Computed values

Task: estimate the r2SCAN+rVV10 result for the reaction PH2C(CH3)3(g) → PH2* + C(CH3)3* (dissociative adsorption) at the two atoms of one dimer (bare Si and bare Si) on otherwise H-covered Si(001)-2×1 (2.36 nm² cell).
Answer: ZPE correction to the adsorption energy of the unreacted adsorbed state 0.05 eV and ΔZPE of reaction (separated reactants → product) 0.00 eV

Q: What does rev-vdW-DF2//r2SCAN+rVV10 give for the reaction O-ZrCl(OH)2* + H2O → O-Zr(OH)3* + HCl (co-reactant's ligand exchange; following O-H* + ZrCl4 → O-ZrCl3* + HCl and then O-ZrCl3* + H2O → O-ZrCl2(OH)* + HCl and then O-ZrCl2(OH)* + H2O → O-ZrCl(OH)2* + HCl; the grafted Zr is bonded to one O and one OH of the surface) on SiO2(101) (α-cristobalite, 4.9 single silanols/nm²) (1.63 nm² supercell) (remark: not checked against measurements)?
A: The E_ads before reaction (negative = bound) is -0.68 eV, the final-state energy with the by-product desorbed, referenced to the isolated reactants is 0.35 eV, the ΔE_rxn from separated reactants to products still adsorbed on the surface is -0.02 eV and the volatile by-product desorption energy is 0.36 eV.

Task: estimate the B3LYP-D4/C-PCM result for the fourth transition state in the aqueous oxidation of the Ge-Si bond of Ge(SiH3)(OH)2-SiH3 (a cluster model of SiGe) by H2O2 (no further explicit waters, etchant at 1 mol/L, multistep oxidation; at this point: Ge-O forms, O-O breaks and H transfer).
Answer: distance between the central Ge and the leaving Si 4.371 Å, magnitude of the imaginary wavenumber 489 cm^-1, length of the forming Ge–O bond 2.158 Å and forming bond–leaving group bond angle 25 degrees

Q: What does r2SCAN+rVV10 give for SiH3(NiPr2) adsorbed on W(110)-(2×1)-O with 0.5 ML O in threefold hollows (undissociated, 0.88 molecules/nm²) (remark: at best metastable, as a reacted form is lower in r2SCAN+rVV10)?
A: The Bader net charge on the adsorbed molecule or its fragments is 0.14 e and the change in surface work function due to the adsorbate is -1.03 eV.